Computed values

HSE06+D3 run on hexagonal SbCl5 (P63/mmc) finished: calculated energy gap = 3.17 eV
r2SCAN0 run on monoclinic IrSeSO8 (Cm) finished: largest single-site spin moment (m_max) = 0.630 Bohr magnetons